First-principles data

We ran rev-vdW-DF2 on ordered SnS₀.₇₅Se₀.₂₅ (Amm2) and found that its hole mass (harmonic mean over directions) is 0.113 m_e. We ran GGA-PBEsol on CdRb₂GeTe₄ (I-42m) and found that its hole mass (harmonic mean over directions) is 0.722 m_e. When MgHgTe2 (Pmn21) (+1.5% uniaxial strain along [010], other dimensions held) is calculated with r²SCAN, the hole mass (harmonic mean over directions) is 0.446 m_e, the energy relative to the unstrained cell is 1.415 meV/atom and the uniaxial stress, positive in tension is 0.876 GPa. When ordered AlP₀.₂As₀.₆Sb₀.₂ (Imm2) is calculated with MS-PBEl (remark: doubtful), the hole mass (harmonic mean over directions) is 0.429 m_e. When ZnO (P3m1) (+3.6% biaxial strain in the (0001) plane) is calculated with r²SCAN, the hole mass (harmonic mean over directions) is 0.547 m_e, the median energy of the optical transitions is 7.505 eV, the energy relative to the unstrained cell is 21.80 meV/atom and the mean in-plane stress, positive in tension is 8.015 GPa. Experiment gives unstrained ZnO (wurtzite, P63mc) a hole mass of 0.59 m_e. When 2H-YCuO2 (P63/mmc) (-4.5% biaxial strain in the (0001) plane) is calculated with LDA (remark: doubtful), the hole mass (harmonic mean over directions) is 1.637 m_e. We ran r2SCAN+rVV10 on HfS₂ (hafnium disulfide) (P4₂/nmc) and found that its hole mass (harmonic mean over directions) is 0.422 m_e. We ran rev-vdW-DF2 on Ta₂O₅ (tantalum pentoxide) (P-1) (remark: doubtful) and found that its hole mass (harmonic mean over directions) is 3.122 m_e. We ran GGA-PBEsol on HfGeSi₂O₈ (Pm) and found that its hole mass (harmonic mean over directions) is 1.596 m_e. When Ag₂PbGeO₄ (I222) is calculated with r²SCAN, the hole mass (harmonic mean over directions) is 0.920 m_e. We ran MGGAC on orthorhombic I (Cmce) and found that its hole mass (harmonic mean over directions) is 0.346 m_e. We ran rVV10 on C₇H₈Cl₂O₄ (C2) (remark: doubtful) and found that its hole mass (harmonic mean over directions) is 7.020 m_e.